Calculated properties

ordered Rb0.5K0.5Br (space group R-3m) by r2SCAN+rVV10 → E_form -1.98 eV/atom
Rb2TlMn2Cl7 (space group I4/mmm) by r2SCAN+U+rVV10 → principal EFG component Vzz at the Rb site -1.32 ×10²¹ V/m², EFG asymmetry (Rb) 0.00, magnitude of the Rb quadrupole coupling constant 4.27 MHz, Rb NQR frequency ν_NQR (highest line) 2.14 MHz, principal EFG component Vzz at the Tl site 0.55 ×10²¹ V/m², EFG asymmetry (Tl) 0.00
Sc3AgGa (space group Cmcm) by r²SCAN → n(Ga 4p) per atom summed over filled states 2.9, occupied Ga 4p band center relative to the Fermi level -2.04 eV
Fr5HF4 (space group I4/m) by r2SCAN+rVV10 → conduction-band effective mass 0.60 m_0
Zr3GeC (space group Cmcm) by r²SCAN → PDOS(EF) of zirconium 4d orbitals per eV per atom of Zr 0.68, PDOS(EF) of germanium 4s orbitals per eV per atom of Ge 0.011, PDOS(EF) of germanium 4p orbitals per eV per atom of Ge 0.18, PDOS(EF) of carbon 2p orbitals per eV per atom of C 0.083
CeEuV2O8 (space group I-4m2) by r²SCAN → n(Ce 5d) per atom summed over filled states 1.2, occupied Ce 5d band center relative to the Fermi level -4.99 eV, n(Ce 4f) per atom summed over filled states 1.0, occupied Ce 4f band center relative to the Fermi level -1.35 eV, n(Eu 5d) per atom summed over filled states 1.0, occupied Eu 5d band center relative to the Fermi level -4.76 eV
K2MnSnTe4 (space group I-42m) by r2SCAN+rVV10 → average atomic basin volume of potassium from Bader analysis 21.5 Å³, average atomic basin volume of manganese from Bader analysis 16.8 Å³, average atomic basin volume of tin from Bader analysis 24.0 Å³, average atomic basin volume of tellurium from Bader analysis 45.4 Å³
Co7Pd (space group P-6m2) by r²SCAN → Fermi-level density of states 0.84 per eV per atom
Ta2InB (space group P6_3/mmc) by r²SCAN → optical dielectric constant (real part, 633 nm) 5.4, imaginary part of the dielectric constant at a wavelength of 633 nm 17
C30H30CoF6N6O2 (space group P-1) by r2SCAN+rVV10 → μ_Co 2.55 μ_B, μ_O 0.04 μ_B
AgCuF4 (space group I4/mcm) by r2SCAN shifted to the HSE06 gap → n∞ 2.79, electronic part of the relative permittivity (εel) 7.79, refractive index at 589 nm 3.23, optical anisotropy Δn in the long-wavelength limit 0.563, refractive-index anisotropy at 589 nm 0.220, lowest photon energy with direct absorption coefficient α_dir ≥ 1 μm⁻¹ 1.27 eV
YFe5Al7 (space group Imm2) by r²SCAN → μ_Y -0.11 μ_B